formula & case & theory & remark & ΔE$_{seg}$ from the slab center, negative if favorable [eV per Ta] \\
\hline
a free-standing (100) film of 6 cation layers cut from polar orthorhombic (Pca21) ZrO2 & polar axis c, 1×2 cell, bare, doped with 1 Ta for Zr and 1 N for O per 51 Å² cell, dopants in the outermost cation layer & r²SCAN+rVV10 & this method missed its lab check; the doped film is only metastable with the dopants in the middle & -0.566 \\